{"formula": "NaSrAs", "sg": "F-43m", "xc": "GGA-PBEsol", "polycrystalline shear modulus in the Voigt-Reuss-Hill approximation [GPa]": 17.52, "Hill Young's modulus E_H [GPa]": 44.35, "elastic constant C11 [GPa]": 61.24, "elastic constant C12 [GPa]": 16.71, "elastic constant C44 [GPa]": 14.92}
{"formula": "ordered Ge0.5Si0.5O2", "sg": "C222_1", "xc": "HSE", "average volume per atom [Å3/atom]": 15}
{"formula": "ordered Al1.5Ga0.5SbBi", "sg": "Fmm2", "xc": "CAM-B3LYP+SOC", "average volume per atom [Å3/atom]": 30}
{"formula": "CsAgOsO4", "sg": "I-4", "xc": "MACE-MPA-0 (machine-learned potential)", "formation energy [eV per atom]": -1.1}
{"formula": "ordered Sc0.5In0.25Al0.25N", "sg": "P3m1", "case": "under 12 GPa pressure", "xc": "r²SCAN", "remark": "without LO-TO splitting", "highest-frequency Γ mode without LO–TO splitting [cm⁻¹]": 791}
{"formula": "Ru2GaAl", "sg": "P4/mmm", "xc": "r²SCAN", "average volume per atom [Å3/atom]": 13}
{"formula": "YLaAgCu", "sg": "F-43m", "xc": "r²SCAN", "density ρ [g/cm³]": 6.793, "mean nearest-neighbor separation [angstrom]": 3.165, "unit-cell parameter a [angstrom]": 7.308, "mean distance between the yttrium site and the 8 closest atoms [angstrom]": 3.165}
{"formula": "Nb2SiSb3", "sg": "P-4m2", "xc": "AM05", "remark": "doubtful: it includes the strain energy of another functional's geometry", "formation energy [eV per atom]": -0.3}
{"formula": "gold monocyanide", "sg": "R3m", "xc": "PBEsol+D3(BJ)", "remark": "doubtful: it relaxed to a cell whose proportions differ from the given one's by over 8%", "average volume per atom [Å3/atom]": 17}
{"formula": "KNaTl2Si2", "sg": "P4mm", "xc": "GGA-PBEsol", "elastic constant C44 [GPa]": 7.77, "Voigt-Reuss-Hill Poisson ratio ν_VRH": 0.356, "longitudinal sound velocity v_l (polycrystalline) [km s⁻¹]": 2.714, "v_t (polycrystal) [km s⁻¹]": 1.283, "Debye temperature from elastic constants [K]": 142.4}
{"formula": "Ni2Al", "sg": "Fd-3m", "xc": "r²SCAN", "density ρ [g/cm³]": 6.769, "mean nearest-neighbor separation [angstrom]": 2.456, "unit-cell parameter a [angstrom]": 6.568, "mean distance between the aluminum site and the 16 closest atoms [angstrom]": 2.753}
{"formula": "HfH2SeS", "sg": "C2/m", "xc": "HSE06+D3(BJ)", "polycrystalline shear modulus in the Voigt-Reuss-Hill approximation [GPa]": 15.61, "Hill Young's modulus E_H [GPa]": 37.39, "energy relative to the composition-weighted average of HfH2Se2 and HfH2S2 in their C2/m forms [meV/atom]": 0.300, "Voigt-Reuss-Hill Poisson ratio ν_VRH": 0.198, "longitudinal sound velocity v_l (polycrystalline) [km s⁻¹]": 2.842, "v_t (polycrystal) [km s⁻¹]": 1.744}
{"formula": "Na2LiTl2Br5", "sg": "C2/m", "xc": "r²SCAN", "remark": "doubtful: the cell and its end members may not have kept one structure", "energy relative to the composition-weighted average of Na3Tl2Br5 and Li3Tl2Br5 in their C2/m forms [meV/atom]": 21.70}
{"formula": "ordered HgSe0.5S0.5", "sg": "C2/m", "case": "in the Pb2SeS lattice", "xc": "HSE", "calculated E_g^dir [eV]": 0.491}
{"formula": "LaY2C3O9F3", "sg": "Amm2", "xc": "r2SCAN-L", "average volume per atom [Å3/atom]": 11}
{"formula": "TiVCu2Ge4", "sg": "P4mm", "xc": "HSE", "electronic DOS in a window of about ±0.2 eV centered on the Fermi energy [states/eV per atom]": 0.178}